Formula; Functional; Remark; ΔE relative to 2H [meV per atom]
1T-NbSe2; LAK; doubtful: it includes the strain energy of another functional's geometry; 40.38